Calculated properties

formula, space group, system, functional, remark, result
thiogallate-type cadmium thioaluminate, -, -, GGA-PBEsol, -, formation energy -0.97 eV/atom
SrPbHfTiO6, Pmmm, -, WC, -, hole mass (harmonic mean over directions) 0.489 m_e
Ta3CN2, Amm2, -, GGA-PBEsol, -, formation energy -1.04 eV/atom
BaSr3Cl8, Pm-3m, -, GGA-PBEsol, -, mean electronic relative permittivity 3.029; long-wavelength refractive index (mean over directions) 1.740; birefringence (extraordinary less ordinary index) 0.000
indium antimonide, P3m1, "neutral In_{Sb} center, 36-atom cell", GGA-PBE, -, mean outward shift of the defect site's first shell of neighbours -0.011 Å; largest shift of a host atom 0.079 Å
MoAsBr, R3m, -, PBE+D3(BJ), -, volume 19.7 Å³/atom
Nb2S3Te, Pmn21, -, LDA, -, density of states within about 0.4 eV of the Fermi level 0.666 states/eV per atom
tetragonal silicon disulfide(110) surface, -, 13.6 Å film, HSEsol, -, ionization energy 7.51 eV
CdSnSiGeO7, P1, -, GGA-PBE, -, density 5.180 g/cm³; mean distance to the nearest neighbour 1.775 Å; lattice constant a 4.812 Å; lattice constant b 5.547 Å; lattice constant c 5.604 Å; mean distance from Ge to its 4 nearest neighbours 1.771 Å
tolbachite (CuCl2), C2/m, "sheet, 1 layer", PBE+D4, -, electron affinity 5.95 eV
PbSi3CGe3(010) surface, Cm, 11.5 Å film, LDA, -, work function 4.56 eV
2H-barium manganite(11-20) surface, P63/mmc, 8.6 Å film, GGA-PBE, not the ground state, surface energy 0.75 J/m2